When the reaction H2O* → OH* + H* on Mo(321) precovered with 3.6 N(CH3)2 per nm² (1.11 nm² cell) is calculated with optB88-vdW//rev-vdW-DF2 (remark: the same calculation in rev-vdW-DF2 missed its lab check on clean surfaces' barriers; any barrier to entering the layer is left out), the TS energy vs. gas-phase reactant is -0.21 eV.

When the HCOOH* → CHOH* + O* step on an Ir(111) slab with 2.5 Me-amd per nm² already adsorbed (1.61 nm² cell, Me-amd: N,N'-dimethylacetamidinate) is calculated with rev-vdW-DF2 (remark: this method missed its lab check on clean surfaces' barriers; any barrier to entering the layer is left out), the TS energy vs. gas-phase reactant is 0.12 eV.

When the splitting of surface-bound HCOOH into surface-bound CHOH and O on the ruthenium (0001) surface already carrying 1.9 cyclopentadienyl ligands per square nanometer (1.59 nm² of surface per periodic cell) is calculated with RPBE//rev-vdW-DF2 (remark: any barrier to entering the layer is left out), the TS energy vs. gas-phase reactant is 1.06 eV.

We ran rev-vdW-DF2 on the elementary step RhCl(CO)₂* → RhCl(CO)* + CO* over Rh(111) in the presence of 6.0 preadsorbed CH₃ species per nm² (1.01 nm² of surface per periodic cell) (remark: this method missed its lab check on clean surfaces' barriers; the barrier may be too high, as the path starts above the reactants' lowest state; the layer rearranges into a higher form than its reference, and a lower one may exist; the search may have missed a lower arrangement of the layer; any barrier to entering the layer is left out) and found that its TS energy vs. gas-phase reactant is -2.75 eV.